Calculated properties

optB88-vdW//rev-vdW-DF2 run on the reaction SiH4* → SiH3* + H* on Mo(110) precovered with 10.7 O per nm², 1.12 nm² cell (remark: the same calculation in rev-vdW-DF2 missed its lab check on clean surfaces' barriers; the layer rearranges into a lower form than its reference; the layer rearranges into a higher form than its reference, and a lower one may exist; an adsorbed state may be short-lived; the layer has a lower arrangement that the search missed) finished: reverse activation barrier from the separately adsorbed products = 1.25 eV
optB88-vdW//rev-vdW-DF2 run on the reaction O2* → 2 O* on Rh(211) precovered with 16.9 O per nm², 1.07 nm² cell (remark: the same calculation in rev-vdW-DF2 missed its lab check on clean surfaces' barriers; the surface itself rearranges; an adsorbed state may be short-lived; the layer has a lower arrangement that the search missed; may include a further rebuilding of the surface; the layer is metastable; the products may have a lower form, or attract) finished: reverse activation barrier from the separately adsorbed products = 0.60 eV
optB88-vdW//rev-vdW-DF2 run on reaction HCOOH* → HCO* + OH* on Ru(0001) precovered with 1.3 PhEt per nm², 1.59 nm² cell, PhEt: ethylbenzene (remark: the same calculation in rev-vdW-DF2 missed its lab check on clean surfaces' barriers; an adsorbed state may be short-lived) finished: reverse activation barrier from the separately adsorbed products = 0.84 eV
rev-vdW-DF2 run on reaction SiCl2SiCl3* → SiCl3* + SiCl2* on Si-terminated tetragonal MoSi2(112) precovered with 3.2 CH per nm², slab area 1.24 × 10⁻¹⁴ cm² per cell (remark: this method missed its lab check on clean surfaces' barriers; the surface itself rearranges; the barrier may be too high, as the path starts above the reactants' lowest state) finished: reverse activation barrier from the separately adsorbed products = 1.59 eV